| Compound | Space group | System | Functional | Remark | Result |
|---|---|---|---|---|---|
| gaseous Mn(CO)3 | - | name: tricarbonylmanganese | G0W0@ωB97X-D3(BJ)//ωB97X-D3(BJ) | not checked against measurements | binding energy of occupied level 13 (counted from the highest, with levels of like energy grouped) 16.3 eV; binding energy of occupied level 14 (counted from the highest, with levels of like energy grouped) 18.7 eV; binding energy of occupied level 15 (counted from the highest, with levels of like energy grouped) 19.2 eV; binding energy of occupied level 16 (counted from the highest, with levels of like energy grouped) 34.6 eV; binding energy of occupied level 17 (counted from the highest, with levels of like energy grouped) 35.1 eV |
| β-Si₃N₄(0001) slab with 6.0 NH₂ and 6.0 NH surface sites per nm² | - | reaction N-AlEt2* + NH3 + NH3 → N-AlEt(NH2)* + C2H6 + NH3 (co-reactant's ligand exchange; following N-H* + AlEt3 → N-AlEt2* + C2H6; the grafted Al is bonded to one N and two NH2 of the surface), 1.50 nm² cell | r2SCAN+rVV10 | charges from the smooth valence density | Bader charge of the reacting Al atom at the transition state 2.36 e; Bader charge of the reacting C atom at the transition state -0.51 e |
| a Si dangling bond (backed by two Si and one Ge) near the interface of nitrided SiO2 on Si0.75Ge0.25(110) strained to Si | - | 0.6 Å into the Si0.75Ge0.25 from interface 1, total charge 0, reaction: Si• + H2 → Si-H + H | HISS | one path at one site in one model; an end point may not be fully relaxed; the same calculation in HSE06 missed its lab check | reaction energy from separated reactants to separated products 1.04 eV |
| short-circuited TiN(111)/AlN(0001)/TiN(111) capacitor with a wurtzite film and Ti-terminated electrodes | - | 8 cation planes thick, rock-salt TiN strained to fit the film, abrupt single-domain model, with 1/3 N removed for each outermost cation at its top interface, at the top electrode | RPBE on r2SCAN+rVV10 geometries | the same calculation in r2SCAN+rVV10 missed its lab check; sensitive to spin; includes any change in the interface's bonding | change in the electron barrier on polarization switching (pointing away from the electrode minus toward it) -0.65 eV |
| hydroxylated α-Al₂O₃(0001) surface with 15.3 bridging OH groups per nm² | - | Mg atom (bonded to 3 O of the surface) of the adsorbed product of the step O-H* + O-Mg(C5H5)* → (O)2Mg* + CpH (earlier: MgCp2 binds at O-H and loses Cp as CpH), coverage 0.73 per nm² | r2SCAN ΔSCF on r2SCAN+rVV10 geometries | its lab check passed, but had no case like this; its calibration, in a metal, may not carry over; the product may have lower forms | core-level Mg 2p3/2 binding energy (from the vacuum level of the adsorbate-free surface, calibrated to one measured line) 53.96 eV |
| structurally distorted (100)-oriented cubic TaN with a bare surface | - | surface Ta atom (bonded to 5 N, and to Br of the adsorbate; 0.5 Å below the adsorbate-free surface's top heavy atom; one of 2 alike) beside reacted Br2 (split into 2 × Br (on Ta)), coverage 0.65 per nm² | RPBE ΔSCF on r2SCAN+rVV10 geometries | its lab check passed, but had no case like this; the thin slab distorts; the surface is metastable, as it has a lower form; the slab is probably too thin, so it may be 0.4 eV off; its calibration, in a metal, may not carry over; other products may be lower | core-level Ta 4f7/2 binding energy (from the Fermi level, calibrated to one measured line) 23.83 eV |
| the reaction CH2CHCH2* + O* → CH2CHCH* + OH* on Rh(100) | - | - | rev-vdW-DF2 | this method missed its lab check | activation barrier from the separately adsorbed reactants 1.03 eV |
| GaSb (F-43m) with Be on 3.12% of the Ga sites (5.5×10²⁰ cm⁻³) | - | periodic array of neutral dopants, at the undoped r2SCAN+rVV10 lattice, no spin-orbit coupling | LAK on r2SCAN geometries | the same calculation in HSE06 missed its lab check | rise of the absorption edge 0.494 eV; optical effective mass of the holes 0.329 m_e; unscreened plasma energy 1.52 eV |
| sinoite (disilicon dinitride oxide) | - | C–vacancy complex (C_N–Va_O), in its lowest form at each charge | DD-r2SCAN | the supercell may bias an open shell's anisotropy; not checked against measurements | slope of the formation energy with tensile biaxial strain in the (001) plane (charge 0) 174 meV/%; slope of the formation energy with tensile strain under uniaxial stress along [100] (charge 0) 153 meV/% |
| PtAl2 | Fm-3m | free-standing 0.83 nm thick (110) film, 4 atomic layers | RPBE on rescaled r2SCAN geometries | - | density of states at the Fermi level 0.448 states/(eV atom) |
| initially bare Si(100), with buckled dimers (p(2×2)), after adding 13.5 F per nm² | - | one impact of a neutral 15 eV Ar atom, incident along the normal, aimed at a point 0.1 Å from the highest atom, which is F, on a line that passes 0.10 Å from F 1.0 Å above the top and 1.01 Å from Si 0.2 Å below the top, slab at 0 K | r2SCAN+rVV10 on r2SCAN geometries | not checked against measurements; one trajectory, not a mean | lasting energy change (of the relaxed slab and whatever left it, at rest, over the untouched slab and the free projectile) 3.58 eV |
| the reaction Ir(CH2CHCH2)3* → Ir(CH2CHCH2)2(CH2CCH2)* + H* on Ir(111) precovered with 5.0 CH3C per nm² | - | 1.61 nm² cell | r2SCAN+rVV10//rev-vdW-DF2 | the same calculation in rev-vdW-DF2 missed its lab check on clean surfaces' barriers; the barrier may be too low, as DFT didn't follow the whole path; it binds differently on the clean surface; the clean surface's cell may differ in width | energy of the transition state less that on the clean surface, both relative to the gas 0.75 eV |
| the gas-phase oxidative addition Rh(Me-amd)(CO) + GeH4 → RhH(Me-amd)(GeH3)(CO) | - | Me-amd: N,N'-dimethylacetamidinate | ωB97M-V//ωB97X-D3(BJ) | this method missed its lab check on transition metals' reaction enthalpies | reaction enthalpy at 298 K -147.7 kJ/mol; Gibbs energy of reaction at 100 °C and 1 bar -90.7 kJ/mol; Gibbs energy of reaction at 200 °C and 1 bar -75.0 kJ/mol; Gibbs energy of reaction at 300 °C and 1 bar -59.5 kJ/mol; Gibbs energy of reaction at 400 °C and 1 bar -44.1 kJ/mol |
| 3C-silicon carbide | F4̄3m | Co-on-Si substitution (Co_Si), 3C polytype, charge -2, spin 3/2, about Td symmetry, nucleus: C with 4 Si at 1.88 to 1.89 Å, 5.66 Å from the atom with the most spin, mean of 4 alike | PBEsol on HSE06 geometries | - | isotropic ¹³C hyperfine coupling a 2.56 MHz; axial ¹³C hyperfine coupling b (A∥ = a + 2b) 0.06 MHz; net spin on the atom (in its Voronoi cell) 0.003 electrons |
| am-HfO₂ with a surface OH concentration of 6.7 per nm² | - | surface O atom (bonded to 2 Hf, and to Zn of the adsorbate; 1.0 Å below the adsorbate-free surface's top heavy atom) beside the adsorbed product of the step O-H* + ZnEt2 → O-ZnEt* + C2H6, coverage 0.84 per nm² | r2SCAN+rVV10 | one small patch, and a learned potential made the glass; the product may have lower forms | shortest bond length O-Hf 2.02 Å; longest bond length O-Hf 2.10 Å; bond length O-Zn (to the adsorbate) 1.95 Å |
| SnF₄(s) | I4/mmm | etch reaction SnF4(s) + 2 H2(g) → SnH2F2(g) + 2 HF(g) | RPBE//r2SCAN+rVV10 | only r2SCAN+rVV10 has a lab check's verdict | overall reaction energy per atom removed 0.65 eV |
| amorphous oxide with a metal composition of In:Ga:Zn = 3:2:1 | - | O atom (bonded to 2 In, 1 Ga and 1 Zn; 2.90 Å from the defect) at interstitial H (charge +1; as a hydroxyl; nearest metals In at 2.5 Å, Zn at 2.5 Å, Zn at 2.8 Å, In at 2.9 Å and In at 3.0 Å) | HSE06 on r2SCAN geometries | such values missed their lab check; a learned potential made the glass | quadrupole coupling C_Q of ¹⁷O -2.18 MHz |
| CuAu-I ordered InGaAs2 | P-4m2 | Y on Ga's site, an ordered alloy, in its lowest form at each charge | hybrid DFT (HSE06) | not checked against measurements | lowest principal value of the elastic dipole (positive if it expands the crystal) (charge 0) 6.9 eV; middle principal value of the elastic dipole (positive if it expands the crystal) (charge 0) 9.1 eV; highest principal value of the elastic dipole (positive if it expands the crystal) (charge 0) 9.1 eV |
| amorphous oxide with a metal composition of In:Ga:Zn = 3:1:1 | - | O atom (bonded to 1 In, 1 Ga and 1 Zn; 3.06 Å from the defect) at an O vacancy (charge 0; the missing O was bonded to 2 In and 1 Ga; nearest metals In at 1.6 Å, Ga at 1.7 Å, In at 2.2 Å, In at 3.1 Å and Zn at 3.5 Å) | HSE06 on r2SCAN geometries | such values missed their lab check; a learned potential made the glass | quadrupole coupling C_Q of ¹⁷O 4.81 MHz |
| ZrC (zirconium carbide) | Fm3̄m | Mg solute, rich limits set by the pure elements or spontaneous vacancies, ignoring other compounds | RPBE on r2SCAN geometries | the same calculation in r2SCAN missed its lab check; this route is in doubt | equilibrium activation energy of diffusion by Zr vacancies, from its most stable site (Zr-rich) 10.05 eV; equilibrium activation energy of diffusion by Zr vacancies, from its most stable site (C-rich) 9.17 eV |
| wurtzite AlN with Mg on 16.7% of the cation sites and Ti on 16.7% of the cation sites | - | (0001) film at +3% biaxial strain, one quasi-random Al32Mg8Ti8N48 cell, lowest unconstrained path found for polarization reversal in 48 formula units | HSE06 on r2SCAN+rVV10 geometries | - | computed band gap (at the transition state) 2.25 eV |
| ferroelectric Pca2_1 Hf₀.₅Zr₀.₅O₂(001) film sandwiched between W(110) electrodes under short-circuit conditions | - | 8 cation planes thick, ordered alloy, bcc W strained to fit the film, single domain, polarization counted from cubic fluorite, with Ge in place of all the outermost cations at its top interface, polarized toward the top interface | PBEsol on r2SCAN+rVV10 geometries | the same calculation in HSE06 missed its lab check; an interface reacted | electron barrier (interface that the polarization points away from) 1.24 eV; electron barrier (interface that the polarization points toward) 1.19 eV; hole barrier (interface that the polarization points away from) 2.79 eV; hole barrier (interface that the polarization points toward) 2.84 eV |
| Co(tmeda)Cl2 adsorbed on Si-terminated CoSi2(111) precovered with 5.4 CH3 per nm² | - | 1.49 nm² cell, tmeda: tetramethylethylenediamine | rev-vdW-DF2 | the surface itself rearranges | longest Co-Cl bond length within the adsorbate 2.48 Å |
| MoP | P-6m2 | free-standing 3.02 nm thick (0001) film, 19 atomic layers, both faces Mo-terminated, with 5.5 F atoms/nm² adsorbed in an ordered layer on the top face, 300 K, current along [1-100] | DFT (r2SCAN) | not checked against measurements | ballistic conductance per width (Fermi level shifted by -0.2 eV) 21.9 G₀/nm; ballistic conductance per width (Fermi level shifted by -0.1 eV) 22.4 G₀/nm; ballistic conductance per width (Fermi level shifted by +0.1 eV) 20.8 G₀/nm; ballistic conductance per width (Fermi level shifted by +0.2 eV) 20.5 G₀/nm |
| interstitial F in a stack of amorphous ZrO₂ between TiN(001) electrodes with 5.2 extra O per nm² | - | 2.4 Å from the electrode's outer plane at interface 1, 8.6×10¹³ per cm² | hybrid DFT (HSE06) | one site in one model; only metastable here | number of Bader electrons that the electrode gains from the defect -0.43; Bader charge of the F atom -0.76 e |
| gaseous Se(SiMe3)2 | - | name: bis(trimethylsilyl)selenium | binary-encounter-Bethe (BEB) theory on G0W0 levels//ωB97X-D3(BJ) | this method missed its lab check | peak total electron-impact ionization cross section 31.4 Å² |
| low-cristobalite SiO₂(101) (single-silanol coverage: 4.9 nm⁻²) | - | band of the symmetric C-H stretch of CH3 bonded to C (mixed with the antisymmetric C-H stretch of CH3 bonded to N; one mode per cell) at the reacting site before the step O-Hf(NEtMe)(OH)2* + H2O → O-Hf(OH)3* + HNEtMe (earlier: Hf(NEtMe)4 binds at O-H and loses NEtMe as HNEtMe, then H2O replaces the grafted group's NEtMe with OH, releasing HNEtMe (twice)), 1.6 nm² cell | r2SCAN+rVV10 | not checked against measurements | infrared intensity (per cell, field normal to the surface) 5.4 km/mol |
| (Mg, Mo)-codoped t-HfO₂ (P42/nmc) with dopants on 3.12% and 3.12% of cation sites, respectively | - | stress-free, one quasi-random Hf30MgMoO64 cell | hybrid DFT (HSE06) | not checked against measurements; the tetragonal cell is distorted, and is tetragonal only on average | computed band gap (counting any defect levels) 3.78 eV |
| cubic scandium oxide | - | Mg-on-Sc substitution (Mg_Sc), on the Sc site with 6 O neighbours at a mean 2.12 Å, net spin 1 μB at charge 0 and 0 μB at charge -1, in a metastable form at charge 0 | DD-r2SCAN | the same atoms are lower as another defect; such values missed their lab check | vertical emission energy if radiative (electron capture at charge 0) 4.01 eV; vertical photoionization energy (hole release from charge 0) 2.71 eV |
| MgZn₃Se₄ | P4̄3m | Cr-on-Zn substitution (Cr_Zn), an ordered alloy | r2SCAN with HSE06 band edges | such peaks were too low in GaN; this method missed its lab check on levels | emission peak if radiative (electron capture at charge +1) 1.39 eV |
| subsurface interstitial N under the Co/Si-terminated CoSi(100) surface | - | the most weakly bound atom of an adsorbed layer of 10.3 N atoms/nm² (8 per cell), with the others left on the surface, most stable site 2.15 to 4.3 Å deep | BEEF-vdW on rescaled rev-vdW-DF2 geometries | the same calculation in rev-vdW-DF2 missed its lab check on pure metals; a whole plane shifted sideways, so it may depend on the slab's size; metastable, as a structure with a displaced host atom lies over 1 eV lower; reference state: metastable, as a structure with another adatom moved lies over 1 eV lower | energy relative to N on the surface 1.78 eV |
| NiSi₂ grown by thermal ALD on Si-terminated NiSi₂(111) with the pulse sequence (EtCp)2Ni → SiH₃CH₃ | - | doses: 10 Pa for 2 s then 100 Pa for 10 s, with 5 s purges | a mean-field microkinetic model on r2SCAN+rVV10//rev-vdW-DF2 (worse than guessing on published processes) | this model missed its lab check; growth from the precursor alone may be false; the model has no sink for the precursor's carbon, so any that stays limits growth; saturation is unsure, as dense layers rebuild the surface; no growth of NiSi2; that may be false, as this functional puts deposition too far uphill | net Ni growth per cycle (100 °C) 0.00 atoms/nm²; net Si growth per cycle (100 °C) 0.00 atoms/nm²; net Ni growth per cycle (200 °C) 0.00 atoms/nm²; net Si growth per cycle (200 °C) 0.00 atoms/nm² |